Calculated properties

Within AMSET without the carriers' screening of phonons (r²SCAN's bands fitted to HSE06's, with spin-orbit coupling), SrAgP in P6_3/mmc is found to have a POP share of the total electron scattering rate at 600 K (pure crystal) of 94 %.
Within AMSET (r²SCAN's bands fitted to HSE06's, with spin-orbit coupling), Sr2PtH4 in I4/mmm (temperature: 600, bands: hse06, carriers: electrons, doping: 20) is found to have a POP share of the total electron scattering rate at 600 K (pure crystal) of 95 % and a S (AMSET, n_e = 10²⁰ cm⁻³, T = 600 K) of -298 uV/K.